{"compound": "N2(ads) → 2 N(ads) on Ru(0001) with 11.8 preadsorbed O atoms per nm²", "system": "slab area 1.02 × 10⁻¹⁴ cm² per cell", "method": "harmonic transition-state theory on rev-vdW-DF2", "remark": "this method missed its lab check on clean surfaces' barriers", "200 °C forward rate constant, log10(k/s⁻¹)": -20.6, "300 °C forward rate constant, log10(k/s⁻¹)": -15.0, "400 °C forward rate constant, log10(k/s⁻¹)": -11.0, "common logarithm of the rate constant of the back reaction in s⁻¹ per site, at 300 °C and unit coverages": -6.8, "log10 of the reactive sticking probability at 300 °C, assuming no blocking by the layer": -28.3}
{"compound": "reaction Ir(MeCp)(chd)* → Ir(chd)* + (MeCp)* on Ir(111) precovered with 1.2 (MeCp) per nm²", "system": "1.61 nm² cell, chd: 1,3-cyclohexadiene", "method": "harmonic transition-state theory on optB88-vdW//rev-vdW-DF2", "remark": "the same calculation in rev-vdW-DF2 missed its lab check on clean surfaces' barriers; the path may rise further; only an estimate, as no saddle converged; may be too fast, as any rise to the separated fragments isn't counted", "200 °C forward rate constant, log10(k/s⁻¹)": -0.3, "300 °C forward rate constant, log10(k/s⁻¹)": 1.6, "400 °C forward rate constant, log10(k/s⁻¹)": 3.0}